Simulation summary

Calculations on a substitutional In impurity at the Fe site in L10 iron platinum (P4/mmm) (on 1 of 16 sublattice sites) with PBEsol yield a density of states within about 0.4 eV of the Fermi level of 0.751 states/eV per atom, a spin polarisation near the Fermi level of -36.28 %, a net spin moment of the cell of 48.58 μB and a largest spin moment on one atom of 2.961 μB.

Calculations on a neutral Bi vacancy in Bi2Lu2Cs2S (I4/mmm) (supercell of 35 atoms) with PBEsol yield a density of states within about 0.4 eV of the Fermi level of 0.195 states/eV per atom.

Calculations on neutral C in an interstitial position in Sn3La4 (I-43d) (supercell of 28 atoms) with PBEsol (remark: doubtful: the average over energy may be far from the value at the Fermi level itself, and can even change the other way) yield a density of states within about 0.4 eV of the Fermi level of 0.665 states/eV per atom.

With r2SCAN+D3(BJ)-ATM, we obtain for RuTiP (P31m) a density of states within about 0.4 eV of the Fermi level of 0.605 states/eV per atom.

With r2SCAN, we obtain for a neutral Rh vacancy in RhCaN (P4_2/mmc) (supercell of 24 atoms) a density of states within about 0.4 eV of the Fermi level of 0.482 states/eV per atom.

With r2SCAN, we obtain for a (100)-oriented Rh2SrAs2 surface (P2_1/c) (8.4 Å thick layer) a density of states within about 0.4 eV of the Fermi level of 0.377 states/eV per atom.

With AM05, we obtain for a substitutional Mn impurity at the Cu site in Cu2LaMg6 (P4/mmm) (doped with 25% manganese) (remark: doubtful: the k-mesh, or the interpolation on it, may be too coarse) a density of states within about 0.4 eV of the Fermi level of 0.585 states/eV per atom and a spin polarisation near the Fermi level of -10.52 %.

With r2SCAN, we obtain for a substitutional Au impurity at the Cu site in CuPt3Ca3 (Cmcm) (on 1 of 6 sublattice sites) a density of states within about 0.4 eV of the Fermi level of 0.383 states/eV per atom.